## orthorhombic copper gold germanide (Cu$_{6}$AuGe$_{2}$) [Immm, orthorhombic]
r2SCAN results
ħω_p: 5.46 eV
Fermi velocity v$_{F}$ (rms): 7.92 ×10⁵ m/s
interconnect figure of merit ρλ: 13.7 ×10⁻¹⁶ Ω m²
smallest intraband plasma frequency: 5.10 eV
maximum Drude plasma frequency: 5.93 eV
ρ × λ (best axis): 11.0 ×10⁻¹⁶ Ω m²

## tetragonal Zr$_{6}$IrPd intermetallic [I4/mmm, tetragonal]
r2SCAN results
ħω_p: 3.43 eV
Fermi velocity v$_{F}$ (rms): 3.24 ×10⁵ m/s
interconnect figure of merit ρλ: 15.0 ×10⁻¹⁶ Ω m²
smallest intraband plasma frequency: 3.24 eV
maximum Drude plasma frequency: 3.52 eV
ρ × λ (best axis): 14.2 ×10⁻¹⁶ Ω m²

## Y2AsS [R-3m]
r2SCAN results
ħω_p: 4.99 eV
Fermi velocity v$_{F}$ (rms): 8.54 ×10⁵ m/s
interconnect figure of merit ρλ: 17.3 ×10⁻¹⁶ Ω m²
smallest intraband plasma frequency: 4.82 eV
maximum Drude plasma frequency: 5.30 eV
ρ × λ (best axis): 15.7 ×10⁻¹⁶ Ω m²

## orthorhombic La$_{2}$Pd$_{3}$Cu$_{2}$ intermetallic [Cmcm, orthorhombic]
r2SCAN results
ħω_p: 2.97 eV
Fermi velocity v$_{F}$ (rms): 4.15 ×10⁵ m/s
interconnect figure of merit ρλ: 24.0 ×10⁻¹⁶ Ω m²
smallest intraband plasma frequency: 2.52 eV
maximum Drude plasma frequency: 3.34 eV
ρ × λ (best axis): 19.3 ×10⁻¹⁶ Ω m²

## tetragonal Zr$_{5}$Mn$_{4}$Fe intermetallic [P4/mmm, tetragonal]
r2SCAN results
ħω_p: 4.73 eV
Fermi velocity v$_{F}$ (rms): 4.11 ×10⁵ m/s
interconnect figure of merit ρλ: 9.69 ×10⁻¹⁶ Ω m²
smallest intraband plasma frequency: 3.63 eV
maximum Drude plasma frequency: 5.20 eV
ρ × λ (best axis): 7.93 ×10⁻¹⁶ Ω m²

## monoclinic barium aluminum antimonide (Ba$_{3}$Al$_{2}$Sb$_{4}$) [C2/m, monoclinic]
r²SCAN+rVV10 results
ħω_p: 0.47 eV
Fermi velocity v$_{F}$ (rms): 2.78 ×10⁵ m/s
interconnect figure of merit ρλ: 642 ×10⁻¹⁶ Ω m²
smallest intraband plasma frequency: 0.29 eV
maximum Drude plasma frequency: 0.59 eV
ρ × λ (best axis): 482 ×10⁻¹⁶ Ω m²

## La3Cu2Sn2 [Immm]
r2SCAN results
ħω_p: 1.96 eV
Fermi velocity v$_{F}$ (rms): 2.70 ×10⁵ m/s
interconnect figure of merit ρλ: 36.1 ×10⁻¹⁶ Ω m²
smallest intraband plasma frequency: 1.39 eV
maximum Drude plasma frequency: 2.42 eV
ρ × λ (best axis): 25.2 ×10⁻¹⁶ Ω m²

## orthorhombic Sc$_{6}$SiS$_{4}$ [Cmcm, orthorhombic]
r2SCAN results
ħω_p: 2.22 eV
Fermi velocity v$_{F}$ (rms): 2.64 ×10⁵ m/s
interconnect figure of merit ρλ: 29.2 ×10⁻¹⁶ Ω m²
smallest intraband plasma frequency: 1.92 eV
maximum Drude plasma frequency: 2.48 eV
ρ × λ (best axis): 24.7 ×10⁻¹⁶ Ω m²

## orthorhombic lanthanum palladium silicide (LaPd$_{3}$Si) [Imma, orthorhombic]
r2SCAN results
ħω_p: 3.16 eV
Fermi velocity v$_{F}$ (rms): 3.95 ×10⁵ m/s
interconnect figure of merit ρλ: 20.7 ×10⁻¹⁶ Ω m²
smallest intraband plasma frequency: 2.72 eV
maximum Drude plasma frequency: 3.44 eV
ρ × λ (best axis): 18.5 ×10⁻¹⁶ Ω m²

## orthorhombic strontium gallium silicide (Sr$_{3}$Ga$_{3}$Si$_{2}$) [Cmcm, orthorhombic]
r2SCAN results
ħω_p: 2.56 eV
Fermi velocity v$_{F}$ (rms): 4.29 ×10⁵ m/s
interconnect figure of merit ρλ: 36.9 ×10⁻¹⁶ Ω m²
smallest intraband plasma frequency: 1.29 eV
maximum Drude plasma frequency: 3.71 eV
ρ × λ (best axis): 19.3 ×10⁻¹⁶ Ω m²

## orthorhombic HfZr$_{2}$Ir$_{2}$In$_{3}$ intermetallic [Amm2, orthorhombic]
r2SCAN results
ħω_p: 3.36 eV
Fermi velocity v$_{F}$ (rms): 5.09 ×10⁵ m/s
interconnect figure of merit ρλ: 23.8 ×10⁻¹⁶ Ω m²
smallest intraband plasma frequency: 2.13 eV
maximum Drude plasma frequency: 4.94 eV
ρ × λ (best axis): 11.7 ×10⁻¹⁶ Ω m²

## La2Ni9Al16 [Immm]
r2SCAN results
ħω_p: 3.97 eV
Fermi velocity v$_{F}$ (rms): 5.42 ×10⁵ m/s
interconnect figure of merit ρλ: 17.8 ×10⁻¹⁶ Ω m²
smallest intraband plasma frequency: 2.31 eV
maximum Drude plasma frequency: 5.58 eV
ρ × λ (best axis): 9.49 ×10⁻¹⁶ Ω m²

## Ti5PdZn6 [Immm]
r2SCAN results
ħω_p: 2.80 eV
Fermi velocity v$_{F}$ (rms): 2.95 ×10⁵ m/s
interconnect figure of merit ρλ: 19.4 ×10⁻¹⁶ Ω m²
smallest intraband plasma frequency: 1.97 eV
maximum Drude plasma frequency: 3.87 eV
ρ × λ (best axis): 10.1 ×10⁻¹⁶ Ω m²

## hexagonal zirconium gold boride (Zr$_{5}$Au$_{3}$B) [P6$_{3}$/mcm, hexagonal]
r2SCAN results
ħω_p: 2.04 eV
Fermi velocity v$_{F}$ (rms): 1.89 ×10⁵ m/s
interconnect figure of merit ρλ: 27.4 ×10⁻¹⁶ Ω m²
smallest intraband plasma frequency: 1.29 eV
maximum Drude plasma frequency: 3.02 eV
ρ × λ (best axis): 15.4 ×10⁻¹⁶ Ω m²

## orthorhombic Ba$_{2}$Pd$_{3}$Zn intermetallic [Pmm2, orthorhombic]
r2SCAN results
ħω_p: 3.74 eV
Fermi velocity v$_{F}$ (rms): 5.91 ×10⁵ m/s
interconnect figure of merit ρλ: 21.4 ×10⁻¹⁶ Ω m²
smallest intraband plasma frequency: 2.62 eV
maximum Drude plasma frequency: 4.22 eV
ρ × λ (best axis): 16.0 ×10⁻¹⁶ Ω m²

## orthorhombic Sc$_{2}$ZrAl$_{3}$ intermetallic [Imma, orthorhombic]
r2SCAN results
ħω_p: 3.50 eV
Fermi velocity v$_{F}$ (rms): 3.78 ×10⁵ m/s
interconnect figure of merit ρλ: 16.7 ×10⁻¹⁶ Ω m²
smallest intraband plasma frequency: 2.92 eV
maximum Drude plasma frequency: 3.76 eV
ρ × λ (best axis): 13.9 ×10⁻¹⁶ Ω m²